DFT results

When Al_Ge (site 1 of 5) in Ge5 Mo3 Si3 V1 in Pm, monoclinic (sublattice concentration 1/10) is calculated with HSE06, the electronic density of states near the Fermi level (within about 0.4 eV) is 0.266 states/eV per atom. When Pt substituting for Ni in Mg2Ni3B in R-3m (1 in 12) is calculated with HSE06, the electronic density of states near the Fermi level (within about 0.4 eV) is 0.287 states/eV per atom. We ran LDA on In substituting for Sb in Sc4CuC2Sb in P-6m2 (1 in 4) and found that its electronic density of states near the Fermi level (within about 0.4 eV) is 0.500 states/eV per atom. We ran r2SCAN+SOC on Zn_Al (9-fold site) in Al3 Cu2 La3 in P2₁/m, monoclinic (sublattice concentration 1/12) and found that its electronic density of states near the Fermi level (within about 0.4 eV) is 0.702 states/eV per atom. We ran r2SCAN on B3 Ti2 in C2/c, monoclinic and found that its electronic density of states near the Fermi level (within about 0.4 eV) is 0.313 states/eV per atom. When Pd_Pt (site 1 of 3) in Pt4 Zr3 in R3̄, rhombohedral (sublattice concentration 1/16) is calculated with r2SCAN, the electronic density of states near the Fermi level (within about 0.4 eV) is 0.585 states/eV per atom. We ran r2SCAN on As substituting for Sn in Ca2Pd4SnSi3 in P-4m2 (1 in 4) and found that its electronic density of states near the Fermi level (within about 0.4 eV) is 0.450 states/eV per atom. We ran r2SCAN on La substituting for Y in YB4 in P4/mbm (1 in 8) and found that its electronic density of states near the Fermi level (within about 0.4 eV) is 0.115 states/eV per atom. When neutral Vac_Fe in Fe1 Nb6 Rh1 in Pm3̄, cubic (32 atoms per supercell) is calculated with PBEsol, the electronic density of states near the Fermi level (within about 0.4 eV) is 0.979 states/eV per atom. When Au5 In1 Pd1 Sb1 in Amm2, orthorhombic is calculated with LDA, the electronic density of states near the Fermi level (within about 0.4 eV) is 0.328 states/eV per atom. We ran r2SCAN+D3(BJ) on S substituting for Te in Nb3Te2 in I4/mmm (1 in 10) and found that its electronic density of states near the Fermi level (within about 0.4 eV) is 0.519 states/eV per atom. When Pt_Ni (next to 4 Cu and 8 Ni) in Co3 Cu1 Ni4 in P4mm, tetragonal (doped with 25% platinum) is calculated with HSE06 (remark: doubtful: the cell isn't fully relaxed), the electronic density of states near the Fermi level (within about 0.4 eV) is 0.441 states/eV per atom, the near-EF spin polarization is -48.30 %, the total spin magnetic moment of the cell is 8.742 μ_B and the maximum spin magnetic moment on a single atom is 2.129 μ_B. We ran LDA on a neutral C vacancy (site 1 of 2) in V5Al2C3 in R-3m (40-atom cell) and found that its electronic density of states near the Fermi level (within about 0.4 eV) is 0.577 states/eV per atom. When TaNb6 in I4/mmm is calculated with r2SCAN, the electronic density of states near the Fermi level (within about 0.4 eV) is 1.368 states/eV per atom. When Ir3 Rh1 Y2 in R3̄m, rhombohedral is calculated with LDA, the electronic density of states near the Fermi level (within about 0.4 eV) is 0.752 states/eV per atom. When Hf3ZrAu4In2 in Amm2 is calculated with PBEsol, the electronic density of states near the Fermi level (within about 0.4 eV) is 0.562 states/eV per atom, the Hill shear modulus is 63.32 GPa, the E_VRH is 166.0 GPa, the highest Γ-point phonon frequency of the simulation cell is 206.0 cm⁻¹, the E_mix (ref. Hf₂Au₂In and Zr₂Au₂In, both P42/mnm) is -0.352 meV/atom and the VRH Poisson's ratio is 0.310.